C10H8N2O4 in C2/c
functional: r²SCAN+rVV10 shifted to the HSE06 gap
direct absorption edge (α = 1 μm⁻¹): 3.70 eV
calculated onset–gap separation (E_onset − E_gap): 0.03 eV
direct absorption edge (α = 10 μm⁻¹): 3.70 eV
α at 589 nm (direct transitions only): 0.00 per μm
maximum theoretical PV efficiency for a 0.5-micrometer-thick absorber (direct absorption only): 0.6 %

Cl7FeSe in P1
functional: r²SCAN+U+rVV10
C11: 22.9 GPa
C12: 9.0 GPa
C13: 7.2 GPa
C22: 21.8 GPa
C23: 7.5 GPa
C33: 22.5 GPa

TaPd4Cu5 in P-1
functional: r²SCAN
enthalpy of formation: -0.17 eV per atom

Cd4S2SeTe in I-42m
functional: r²SCAN+rVV10
Bader partial charge averaged over Cd sites: 0.82 e
Bader partial charge averaged over Te sites: -0.61 e
Bader partial charge averaged over Se sites: -0.82 e
Bader partial charge averaged over S sites: -0.93 e

Cu2HfSSe2 in C2/m
functional: r²SCAN
energy separation ΔE to the next valence band: 0.04 eV

AuLa2Mg4Rh in Amm2
functional: r²SCAN
product of resistivity and electron mean free path along the least favourable axis: 39.5 ×10⁻¹⁶ Ω m²

Co2F8Ge in P-1
functional: r²SCAN+U
linear pressure coefficient of E_g: -8.0 meV/GPa
calculated V(dE_g/dV): 0.60 eV
calculated a_V (lowest direct gap): 0.57 eV
logarithmic volume derivative of the magnetic moment: 0.02
B: 74.8 GPa

Ni2CrV3(PO4)6 in P1
functional: r²SCAN+U
number of 3p electrons per phosphorus atom in filled states: 1.0
P 3p-band center vs. VBM (occupied states): -7.02 eV
number of 2p electrons per oxygen atom in filled states: 5.0
O 2p-band center vs. VBM (occupied states): -4.82 eV

O12ReTm6 in R-3
functional: r²SCAN
electric field gradient (EFG) V_zz at rhenium nuclei: -19.8 ×10²¹ V/m²
EFG asymmetry parameter η at the Re site: 0.00
Re quadrupolar coupling constant C_Q (absolute value): 929 MHz
highest Re NQR frequency: 279 MHz

AgMnTe2 in R-3m
functional: HSE
calculated electronic band gap: 0.00 eV

Co2PtY3 in P4/mmm
functional: r²SCAN
Re(ε) at 633 nm: 1.8
imaginary dielectric function ε_2(633 nm): 19

Co3Ga2Y in P6/mmm
functional: r²SCAN
mean Bader basin volume V_Bader of Y: 14.8 Å³
mean Bader basin volume V_Bader of Co: 14.3 Å³
mean Bader basin volume V_Bader of Ga: 15.5 Å³

GaPPd6Sr2 in R-3m
functional: r²SCAN
volume per atom: 20.3 Å^3/atom

C6H3Li2N3O7 in P2_1
functional: r²SCAN+rVV10
C44: 6.5 GPa
C55: 15.7 GPa
C66: 5.5 GPa
C15: -4.7 GPa
C25: 5.7 GPa
C35: -6.7 GPa

Ga4NbTi2 in I4/mmm
functional: r²SCAN
number of 4p electrons per gallium atom in filled states: 2.3
mean energy of the filled gallium 4p states measured from the Fermi level: -3.42 eV

In2Mg4Sr3 in C2/m
functional: r²SCAN
nearest-neighbour bond length d(Mg–In): 2.97 Å
nearest-neighbour bond length d(Sr–Mg): 3.48 Å

Pt2Rh5 in I4/mmm
functional: r²SCAN
enthalpy of formation: -0.01 eV per atom

La2MgP2 in P4/mbm
functional: r²SCAN
absorption cross section per particle volume (C_abs/V) for a small sphere immersed in water, 400 to 700 nm: 13 μm²/μm³
absorption cross section per particle volume (C_abs/V) for a small sphere immersed in water, 700 to 1350 nm: 2.7 μm²/μm³

Ba3In2O4S2 in I4/mmm
functional: r²SCAN
linear pressure coefficient of E_g: -1.1 meV/GPa
calculated V(dE_g/dV): 0.08 eV
calculated a_V (lowest direct gap): 0.08 eV
B: 70.4 GPa

CrCs2S4Ti in Fddd
functional: r²SCAN+rVV10 shifted to the HSE06 gap
static index of refraction (electronic only): 2.10
ion-clamped dielectric constant: 4.42
index of refraction n for 589 nm light: 2.16
long-wavelength birefringence: 0.346
589 nm birefringence: 0.428
direct absorption edge (α = 1 μm⁻¹): 1.74 eV

CrO8Rb3 in I-42m
functional: r²SCAN
mean Bader basin volume V_Bader of Rb: 24.9 Å³
mean Bader basin volume V_Bader of Cr: 6.3 Å³
mean Bader basin volume V_Bader of O: 13.6 Å³

AcAtBi2O4 in P4/mmm
functional: r²SCAN shifted to the HSE06 gap
calculated onset–gap separation (E_onset − E_gap): 0.52 eV
direct absorption edge (α = 10 μm⁻¹): 3.17 eV
α at 589 nm (direct transitions only): 6.0 per μm
maximum theoretical PV efficiency for a 0.5-micrometer-thick absorber (direct absorption only): 17.8 %

BaPt2Zn in R-3m
functional: r²SCAN
nearest-neighbour bond length d(Pt–Zn): 2.62 Å
nearest-neighbour bond length d(Ba–Pt): 3.14 Å

Cu2La3Pt7 in R-3m
functional: r²SCAN
absorption cross section per particle volume (C_abs/V) for a small sphere immersed in water, 400 to 700 nm: 14 μm²/μm³
absorption cross section per particle volume (C_abs/V) for a small sphere immersed in water, 700 to 1350 nm: 4.1 μm²/μm³